Simulation summary

Q: What does ωB97M-V//ωB97X-D3(BJ) give for the gas-phase dissociation P(OEt)⁻ → P + OEt⁻ (remark: not checked against measurements)?
A: The dissociation energy D_0 is 2.45 eV.

Task: estimate the DFT-r2SCAN result for As on Si's site in MnP-type NiSi in Pnma (remark: not checked against measurements).
Answer: P_min, lowest principal value of the elastic dipole tensor Pij (P > 0 for expansion) 3.6 eV, intermediate principal elastic dipole component (sign convention: positive = expansive) 4.6 eV and largest eigenvalue of the defect force-dipole tensor (positive when the defect expands the lattice) 4.9 eV

Q: What does transition-state theory on optB88-vdW//r2SCAN+rVV10 give for the reaction Ru(tmm)(CO)3 → Ru(tmm)(CO)2* + CO (Ru(tmm)(CO)3 = tricarbonyl(trimethylenemethane)ruthenium) at a full inhibitor layer of trimethoxy(propyl)silane (bound by Si(nPr)(OMe)3 + H* → SiC5H13O2* + CH4O; 1.8 per nm²) on TiN(111), with a full layer of O in the places of the next N, and H on one O in three (1.62 nm² cell, gas at 10 Pa) (remark: not checked against measurements; from a constrained structure, not a true saddle; with estimated vibrations)?
A: The log10 of the rate constant from the adsorbed state in s⁻¹ at 250 °C is -6.5.

Q: What does HSE06 (partly with r2SCAN force constants) + T-matrix and Boltzmann transport give for interstitial Zn in diamond-cubic Ge in Fd-3m (neutral) (remark: the same calculation in r2SCAN missed its lab check; from a small supercell, whose images affect the defect strongly)?
A: The defect density threshold for 10% suppression of κph at T = 300 K is 9.3e+18 cm⁻³ and the defect density threshold for 50% suppression of κph at T = 300 K is 2e+20 cm⁻³.

Task: estimate the optB88-vdW//rev-vdW-DF2 result for the reaction MoO2Br2(g) + 5/2 Si2H6(g) → MoSi2(s) + SiBr2(g) + 2 SiO(g) + 15/2 H2(g) (remark: this method missed its lab check, putting depositions too far uphill).
Answer: reaction energy from total electronic energies 1.46 eV, ΔrG at 200 °C, pi = 1 bar for every gas -2.70 eV, ΔrG at 300 °C, pi = 1 bar for every gas -3.48 eV and ΔrG at 400 °C, pi = 1 bar for every gas -4.27 eV

Q: What does RPBE//rev-vdW-DF2 give for Ir(C2H4)* → Ir* + C2H4* on the Ir(111) surface (remark: this method puts whole depositions too far uphill)?
A: The reaction energy with each species adsorbed separately is 1.04 eV.

Q: What does scalar-relativistic Hartree-Fock give for the P + Nb system (two neutral atoms in free space) (different orbitals for different spins, lowest state found) (remark: unlike r2SCAN's)?
A: The net number of unpaired electrons at 0.2 Å is 2, the net number of unpaired electrons at 1.1 Å is 4 and the net number of unpaired electrons at 1.2 Å is 4.

Q: What does DFT-HSE06 give for an O atom (bonded to 2 Si at 1.66 to 1.87 Å with an angle of 118°; 2.8 Å from the defect's centre; 1.3 Å into the amorphous SiO2 from the Si/SiO2 interface at the channel's upper face) at a Si dangling bond (backed by three Si) (charge -1; 0.5 Å into the Si from the Si/SiO2 interface at the channel's upper face) in a stack of HfO2/N-incorporated SiO2 on (001) silicon (remark: one small model of the interface)?
A: The oxygen partial atomic charge (IAO scheme, ground state) is -0.90 e.

Task: estimate the ωB97M-V/SMD//B3LYP-D4 with 12 explicit outer waters result for the protolytic equilibrium [ReO2(O2)(OH)(H2O)] ⇌ H⁺ + [ReO3(O2)]⁻ + H2O in aqueous medium (ligand, in any protonation state: peroxide) (remark: this method missed its lab check; the method's mean absolute error on like measurements is 1.6 log units; a species may have a lower form; a species often fell apart among outer waters).
Answer: −log Ka at 25 °C -2.2 and ΔG° of reaction at 25 °C -12.7 kJ/mol

Task: estimate the r2SCAN+rVV10 result for a rutile-based superlattice of TiO2 and HfO2 layered parallel to the (001) plane (alternating 3 and 3 cation layers, zero stress, space group Pm) (remark: not checked against measurements; functionals give different space groups).
Answer: ECoN(Hf) 6, largest Hf displacement magnitude u_max from ideal positions 0.08 Å and largest O displacement magnitude u_max from ideal positions 0.13 Å

Q: What does DFT-r2SCAN give for a Ga atom (bonded to 4 O; to 5 O without the defect; 2.48 Å from the defect) at interstitial H (charge -1; as a hydroxyl; nearest metals Ga at 2.4 Å, Ga at 2.5 Å, In at 2.7 Å, In at 2.7 Å and Ga at 2.7 Å) in amorphous indium gallium oxide with an atomic In:Ga ratio of 1:1 (remark: such values missed their lab check; a learned potential made the glass; metals trap two of the electrons, and in HSE06 such forms are almost never as stable as charge +1; includes a lasting rearrangement of the glass)?
A: The ⁷¹Ga QCC (C_Q) is 18.3 MHz and the η (EFG) is 0.73.

Q: What does DFT-r2SCAN give for Sc-doped wurtzite AlN with Sc on 50% of cation sites ((0001) film, +1% biaxial strain, one Al24Sc24N48 SQS) (remark: not checked against measurements)?
A: The ε⊥^S (static, E ⊥ c) is 10.43 and the ε∥(0) for E ∥ c at fixed strain is 19.92.

Task: estimate the HSE06 on r2SCAN geometries result for an O atom (bonded to 1 In, 1 Ga and 1 Zn; 2.88 Å from the defect) at interstitial H (charge -1; as H on metal; nearest metals Zn at 1.6 Å, In at 2.5 Å, Zn at 2.7 Å, Zn at 3.0 Å and In at 3.1 Å) in low-density a-InGaZnO4 (ρ = 4.75 g/cm³) (remark: such values missed their lab check; a learned potential made the glass; usually not the lowest form at this charge; includes a lasting rearrangement of the glass).
Answer: NQCC C_Q for ¹⁷O 4.32 MHz

Task: estimate the LAK on r2SCAN geometries result for a Ga atom (neighbours O at 1.82, 1.83 and 1.86 Å; H at 1.73 Å; nearest metal Zn at 2.99 Å; 1.73 Å from the defect) at an O vacancy holding one H (charge -1; as H on metal; the missing O was bonded to 1 In, 1 Ga and 2 Zn; nearest metals Zn at 1.9 Å, Ga at 1.9 Å, Zn at 2.4 Å, In at 3.2 Å and Ga at 3.4 Å) in amorphous indium gallium zinc oxide with an atomic ratio of In:Ga:Zn = 3:1:2 (remark: such values missed their lab check; a learned potential made the glass; it may ionize in a larger cell; metals trap two of the electrons, and in HSE06 such forms are almost never as stable as charge +1).
Answer: ⁷¹Ga QCC (C_Q) 21.0 MHz and η (EFG) 0.23

Q: What does r2SCAN+rVV10 give for an isolated Cu adatom on Cu(110) biaxially stretched by 3%?
A: The d(ad–Cu), shortest, most stable site is 2.30 Å, the vertical distance above the outermost atom of the clean surface, at the minimum-energy site is 1.08 Å, the Bader charge at the lowest-energy site is -0.03 e and the abs(μ_spin) on the adatom (Hirshfeld, lowest site) is 0.00 Bohr magnetons.

Task: estimate the DFT-HSE06 result for Hf_i in Si (charge +2, spin 1, about C3v symmetry, nucleus: Si with 4 Si at 2.33 to 2.44 Å and 1 Hf at 2.56 Å, 2.56 Å from the atom with the most spin) (remark: the ground state is unsure; the isotropic part lacks core polarization).
Answer: ²⁹Si a_iso 4.74 MHz and anisotropic HF interaction constant b for ²⁹Si (defined by A∥ = a + 2b) 1.06 MHz

Task: estimate the scalar-relativistic r2SCAN result for an isolated pair of neutral V and W atoms (lowest electronic state found, the interaction energy over the bare nuclei's repulsion) (remark: not checked against measurements).
Answer: screening function Φ(R = 0.3 Å) 0.116, screening function Φ(R = 0.35 Å) 0.0902, screening function Φ(R = 0.4 Å) 0.0702, screening function Φ(R = 0.45 Å) 0.0550, screening function Φ(R = 0.5 Å) 0.0437 and screening function Φ(R = 0.6 Å) 0.0284

Q: What does ωB97M-V//ωB97X-D3(BJ) give for gaseous FeBr(CO)4 (name: bromotetracarbonyliron) (remark: not checked against measurements)?
A: The IE_v is 8.15 eV.

Q: What does r2SCAN+rVV10 give for the reaction Sb(CH3)3(g) → Sb(CH3)2* + CH3* (dissociative adsorption; Sb(CH3)2 goes to the In atom and CH3 to the P atom) at the two atoms of one dimer (bare In and bare P) on clean InP(001)-2×4 with mixed dimers (2.77 nm² cell) (remark: not checked against measurements)?
A: The reactant adsorption energy (negative if bound) is -0.82 eV and the product energy referenced to the separated reactants is -1.16 eV.

Q: What does HSE06-D3(BJ)//r2SCAN+rVV10 give for the reaction RuCp2 → Ru(C5H5)* + C5H5* (RuCp2 = bis(cyclopentadienyl)ruthenium) on hydroxylated monoclinic ZrO2(-111), with 4.5 bridging OH per nm² (1.33 nm² cell) (remark: not checked against measurements)?
A: The reaction energy from the separated reactants to the adsorbed products, with the surface annealed is 0.21 eV.

Q: What does HSE06 (relaxed in HSE06) give for H interstitial in an amorphous In-Zn mixed oxide (In:Zn = 2:1 by moles of metal) (number of atoms: 168, sample index: 6) (remark: a learned potential made the glass; not checked against measurements; the RPA puts such levels lower in energy)?
A: The Ec − E(+1/-1) between the ground-state sites of the two charge states (q = -1: hydride only) is -1.20 eV and the energy separation EC − ET for the +1/-1 transition between the lowest-energy sites of the two charge states is -0.84 eV.

Task: estimate the r2SCAN (VASP) result for calcium on a gallium site at a coherent twin boundary (CTB) on (111) in AsGa in F-43m (rotational twin, charge state -1).
Answer: net atomic charge of Ca from Bader analysis, site nearest the fault plane 1.4 e, d_min(Ca–As) at the site closest to the fault plane 2.731 Å, off-center displacement of Ca at the site closest to the fault plane 0.06 Å, Bader charge of Ca far from the fault 1.4 e, minimum Ca–As distance far from the fault plane 2.729 Å and off-center displacement of Ca far from the fault 0.04 Å

Q: What does rev-vdW-DF2 give for SiH3OCH3_ads → SiH2OCH3_ads + H_ads on silicon-terminated NbSi2(10-12) (remark: not checked against measurements; the surface itself rearranges)?
A: The reaction energy with each species adsorbed separately is -0.60 eV.

Task: estimate the HSE06 on r2SCAN geometries result for an O atom (bonded to 2 Ga and 1 Zn; 3.73 Å from the defect) at an O vacancy (charge +2; the missing O was bonded to 2 Ga and 1 Zn; nearest metals Zn at 2.2 Å, Ga at 2.3 Å, Ga at 2.6 Å, Zn at 3.3 Å and Zn at 3.5 Å) in amorphous indium gallium zinc oxide with an atomic ratio of In:Ga:Zn = 1:2:1 (remark: such values missed their lab check; a learned potential made the glass).
Answer: NQCC C_Q for ¹⁷O 6.17 MHz

Q: What does DFT (LDA) give for rutile TiO2 with 1 Hf for Ti in 8 formula units ((101) film clamped to the lattice of RuO2, space group P-1, the ideal rutile cell's axes, single domain at 0 K and fixed strain) (remark: the same calculation in r2SCAN+rVV10 missed its lab check; a very soft mode makes the permittivity uncertain normal to the film; for one orientation of the dopants; undoped rutile TiO2 comes out much too soft)?
A: The smallest eigenvalue of the static dielectric tensor is 99.4, the intermediate principal component of the diagonalized static dielectric tensor is 145 and the max. principal static k-value is 510.

Task: estimate the transition-state theory on rev-vdW-DF2//r2SCAN+rVV10 result for the reaction Ru(dmbd)(CO)3 → C9H9O3Ru* + H* (by C-H scission; Ru(dmbd)(CO)3 = tricarbonyl(2,3-dimethylbutadiene)ruthenium) at a full inhibitor layer of butanethiol (bound by BuSH → C4H9S* + ½ H2; 5.7 per nm²) on clean ruthenium (0001) surface (A = 1.57 nm², P = 10 Pa) (remark: not checked against measurements; a structure isn't fully relaxed; from a constrained structure, not a true saddle; the final products' energy is unknown; with estimated vibrations).
Answer: log10 of the net turnover frequency in s⁻¹ at 150 °C, neglecting competing reactions -82.6, log10 of the net turnover frequency in s⁻¹ at 250 °C, neglecting competing reactions -67.4 and log10 of the net turnover frequency in s⁻¹ at 350 °C, neglecting competing reactions -57.0

Q: What does r2SCAN-D4//PBE0-D3(BJ) give for the gas-phase reaction SiH3(NMe2) + NH3 → SiH2(NH2)(NMe2) + H2?
A: The ΔH_rxn at 298 K is -56.8 kJ/mol.

Q: What does TASK give for Fe on Ga's site with added H near the interface of amorphous Al2O3 on amorphous InGaZnO4 (2.3 Å into the amorphous InGaZnO4 from interface 1) (remark: one site in one model; shallow levels aren't counted)?
A: The energetically favored charge state with the Fermi level at the top of the valence band of amorphous InGaZnO4 is 2 e and the q(EF = E_CBM), a-InGaZnO4 is 1 e.

Task: estimate the r2SCAN+rVV10 result for SiH3(NMe2) adsorbed on bare α-quartz SiO2(0001), closed by siloxane bridges (non-dissociative adsorption, θ = 0.70 nm⁻²) (remark: not checked against measurements).
Answer: binding energy to the surface (negative if bound) -0.43 eV

Q: What does rev-vdW-DF2 give for SiH4_ads → SiH3_ads + H_ads on silicon-terminated TaSi2(10-12)?
A: The Si-H separation at the saddle point for the dissociating bond is 2.06 Å, the imaginary frequency of the transition state (magnitude, rigid slab) is 502 cm⁻¹, the Bader charge on the adsorbate in the transition state (net) is -0.61 e and the ZPE correction to Ea,fwd is -0.06 eV.

Task: estimate the DFT-HSE06 result for Zn_Ga in β-Ga2O3 (charge 0, spin 1/2, on the Ga site with 4 O at a mean 1.84 Å, about Cs symmetry, nucleus: Zn with 4 O at 1.89 to 2.02 Å, part of the defect, 2.02 Å from the atom with the most spin).
Answer: ⁶⁷Zn quadrupolar coupling constant CQ 27.4 MHz, quadrupole asymmetry parameter 0.26, spin-up minus spin-down electron count in the atom's Voronoi cell 0.015 electrons, s-orbital spin population in the atom's PAW sphere -0.005 electrons, net p-electron spin within the atom's projector augmented-wave sphere -0.005 electrons and d-projected spin magnetization within the atom's PAW sphere 0.024 electrons

Q: What does transition-state theory on rev-vdW-DF2//r2SCAN+rVV10 (no better than guessing on published processes) give for the initial uptake of bis(ethylcyclopentadienyl)ruthenium after the inhibitor (dimethylamino)trimethylsilane (100 Pa; a full layer wherever it stays) on Ru(0001) (bare) vs. AlN(0001) (top Al sites: 3/4 NH2, 1/4 NH3) (precursor gas at 10 Pa) (remark: this method missed its lab check on sticking probabilities; first steps on ideal surfaces, not a film's selectivity; this approach missed its lab check on selectivity; uptake on AlN may be too low; uptake on Ru(0001) is rough)?
A: The log10 uptake rate on Ru(0001) minus log10 uptake rate on AlN at 150 °C is 30.1, the log10 uptake rate on Ru(0001) minus log10 uptake rate on AlN at 250 °C is 24.1 and the log10 uptake rate on Ru(0001) minus log10 uptake rate on AlN at 350 °C is 19.9.